Computed values

HSE12s run on Y8GaP3Se4 in R-3m finished: average DOS within approximately ±0.4 eV of the Fermi level = 0.241 states/eV per atom
revTPSS run on Ta2VRu5 in Pbam finished: average DOS within approximately ±0.4 eV of the Fermi level = 0.546 states/eV per atom
vdW-DF-C09 run on HfVTa4Si4 in P4/m finished: average DOS within approximately ±0.4 eV of the Fermi level = 0.535 states/eV per atom
HSE06 run on CoPt4Ni3 in C2/m finished: average DOS within approximately ±0.4 eV of the Fermi level = 0.305 states/eV per atom, spin polarization around the Fermi energy = -9.18 %, largest local magnetic moment (spin contribution) = 2.228 μ_B
PBEsol run on WRu2Ni in P4/mmm, neutral Ni monovacancy (V_Ni), simulation box of 32 atoms finished: average DOS within approximately ±0.4 eV of the Fermi level = 0.779 states/eV per atom
mBEEF run on CaAg2Ge2 in I4/mmm, neutral Ag monovacancy (V_Ag), simulation box of 25 atoms finished: average DOS within approximately ±0.4 eV of the Fermi level = 0.361 states/eV per atom
rMS-RPBEl run on Ba2Pt3AuGa4 in P-4m2, neutral Pt monovacancy (V_Pt) (4-fold site), simulation box of 30 atoms finished: average DOS within approximately ±0.4 eV of the Fermi level = 0.580 states/eV per atom
SG4 run on Zr6TiC7 in R-3m, neutral N interstitial defect (N_i), simulation box of 42 atoms finished: average DOS within approximately ±0.4 eV of the Fermi level = 0.216 states/eV per atom
r2SCAN+rVV10 run on Ta2NbMoSe8 in P-6m2, Bi substituting for Ta, 16.7% Bi finished: average DOS within approximately ±0.4 eV of the Fermi level = 0.456 states/eV per atom
PBEsol run on Ta3Mo2 in P4/mmm, neutral O interstitial defect (O_i), simulation box of 40 atoms finished: average DOS within approximately ±0.4 eV of the Fermi level = 0.742 states/eV per atom
r2SCAN+rVV10 run on Zr3NiO in Cmcm, Ni-site Ge (Ge_Ni), on 1 of 6 sublattice sites finished: average DOS within approximately ±0.4 eV of the Fermi level = 0.666 states/eV per atom
LDA run on ScZrIn in P6_3/mmc, In-site Pb (Pb_In), on 1 of 12 sublattice sites (remark: doubtful: the cells may differ in a second way, such as a distortion that only some of them made, so their differences needn't come from the stated change) finished: average DOS within approximately ±0.4 eV of the Fermi level = 1.195 states/eV per atom
BEEF-vdW run on Zr3CoSi3 in C2/m, neutral Zr monovacancy (V_Zr) (10-fold site), simulation box of 42 atoms finished: average DOS within approximately ±0.4 eV of the Fermi level = 0.560 states/eV per atom
HSE06 run on CoPdPt2Cu10 in Pm finished: average DOS within approximately ±0.4 eV of the Fermi level = 0.268 states/eV per atom, spin polarization around the Fermi energy = -7.51 %, largest local magnetic moment (spin contribution) = 2.307 μ_B
HISS run on AlB2-type CrB2 in P6/mmm, B-site P (P_B), 6.25% P substitution finished: average DOS within approximately ±0.4 eV of the Fermi level = 0.167 states/eV per atom, spin polarization around the Fermi energy = 14.36 %, total spin moment ms of the cell = 20.74 μ_B, largest local magnetic moment (spin contribution) = 2.738 μ_B
EV93 run on TaW3SSe7 in Cm finished: average DOS within approximately ±0.4 eV of the Fermi level = 0.261 states/eV per atom